Calculated properties

compound	symmetry	method	remark	mixing energy relative to Ag2GeO3 and Li2GeO3 in the P212121 structure [meV atom⁻¹]
LiAgGeO3	P212121, orthorhombic	DFT-LDA	doubtful: it includes the strain energy of another functional's geometry	-10.14